Calculated properties

amorphous SiO2 with 4.1 OH per nm², bis(ethylcyclopentadienyl)ruthenium adsorbed on a full inhibitor layer of butanoic acid (bound by nPrCOOH + OH* → C4H7O2* + H2O; 3.4 per nm²), 1.45 nm² cell | transition-state theory on ωB97M-V//r²SCAN+rVV10 (remark: not checked against measurements; one patch of a glass that a learned potential made; the slab has a lower form; with estimated vibrations) | Arrhenius activation energy of molecular desorption (250 °C): 0.88 eV | log10 of the rate constant of molecular desorption in s⁻¹ (150 °C): 7.7 | log10 of the rate constant of molecular desorption in s⁻¹ (250 °C): 9.8 | log10 of the rate constant of molecular desorption in s⁻¹ (350 °C): 11.1
amorphous HfO2 with 6.7 OH per nm², bis(cyclopentadienyl)ruthenium adsorbed, 1.19 nm² cell | transition-state theory on rev-vdW-DF2//r²SCAN+rVV10 (remark: not checked against measurements; one patch of a glass that a learned potential made) | Arrhenius activation energy of molecular desorption (250 °C): 0.77 eV | log10 of the rate constant of molecular desorption in s⁻¹ (150 °C): 7.1 | log10 of the rate constant of molecular desorption in s⁻¹ (250 °C): 8.9 | log10 of the rate constant of molecular desorption in s⁻¹ (350 °C): 10.1 | log10 of the rate constant of molecular desorption in s⁻¹ (450 °C): 10.9
amorphous Si<sub>3</sub>N<sub>4</sub> with 4.3 NH<sub>2</sub> and 4.3 NH per 100 Å² of surface, RuO4 adsorbed on a full inhibitor layer of butyltrihydroxysilane (bound by Si(nBu)(OH)3 + NH2* → SiC4H11O3* + NH3; 3.4 per nm²), 1.16 nm² cell | transition-state theory on optB88-vdW//r²SCAN+rVV10 (remark: not checked against measurements; one patch of a glass that a learned potential made; the slab has a lower form; with estimated vibrations) | Arrhenius activation energy of molecular desorption (250 °C): 0.42 eV | log10 of the rate constant of molecular desorption in s⁻¹ (150 °C): 10.4 | log10 of the rate constant of molecular desorption in s⁻¹ (250 °C): 11.4 | log10 of the rate constant of molecular desorption in s⁻¹ (350 °C): 12.0
bare Mo(110) surface, MoOF4 adsorbed on a full inhibitor layer of aniline (bound by aniline → C6H6N* + ½ H2; 2.6 per nm²), 1.54 nm² cell | transition-state theory on rev-vdW-DF2//r²SCAN+rVV10 (remark: not checked against measurements; each molecule is taken to wait as the bound ion; its electronic state is in doubt; the adsorbed precursor is ionized, so this holds only at about one per cell; with estimated vibrations) | Arrhenius activation energy of molecular desorption (400 °C): 1.31 eV | log10 of the rate constant of molecular desorption in s⁻¹ (250 °C): 3.3 | log10 of the rate constant of molecular desorption in s⁻¹ (400 °C): 6.1 | log10 of the rate constant of molecular desorption in s⁻¹ (550 °C): 7.9
a-Al<sub>2</sub>O<sub>3</sub> with a surface OH coverage of 7.2 per nm², dicarbonyl(methylcyclopentadienyl)(nitrosyl)molybdenum adsorbed, 1.11 nm² cell | transition-state theory on ωB97M-V//r²SCAN+rVV10 (remark: not checked against measurements; one patch of a glass that a learned potential made; the slab has a lower form) | Arrhenius activation energy of molecular desorption (250 °C): 1.16 eV | log10 of the rate constant of molecular desorption in s⁻¹ (150 °C): 4.6 | log10 of the rate constant of molecular desorption in s⁻¹ (250 °C): 7.3 | log10 of the rate constant of molecular desorption in s⁻¹ (350 °C): 9.1 | log10 of the rate constant of molecular desorption in s⁻¹ (450 °C): 10.3
bare Ru(0001) surface, diethyl disulfide adsorbed, 1.01 nm² cell | transition-state theory on rev-vdW-DF2//r²SCAN+rVV10 (remark: this method missed its lab check on desorption) | Arrhenius activation energy of molecular desorption (250 °C): 0.63 eV | log10 of the rate constant of molecular desorption in s⁻¹ (150 °C): 9.2 | log10 of the rate constant of molecular desorption in s⁻¹ (250 °C): 10.7 | log10 of the rate constant of molecular desorption in s⁻¹ (350 °C): 11.6 | log10 of the rate constant of molecular desorption in s⁻¹ (450 °C): 12.3
bare W(110), methoxo(methyl)bis(methylcyclopentadienyl)hafnium adsorbed, 1.13 nm² cell | transition-state theory on r²SCAN+rVV10 (remark: crowded by its periodic images; the adsorbed molecule has a nearly broken bond) | Arrhenius activation energy of molecular desorption (250 °C): 3.21 eV | log10 of the prefactor of molecular desorption in s⁻¹ (250 °C): 21.5 | log10 of the rate constant of molecular desorption in s⁻¹ (150 °C): -16.7 | log10 of the rate constant of molecular desorption in s⁻¹ (250 °C): -9.4 | log10 of the rate constant of molecular desorption in s⁻¹ (350 °C): -4.4 | log10 of the rate constant of molecular desorption in s⁻¹ (450 °C): -0.9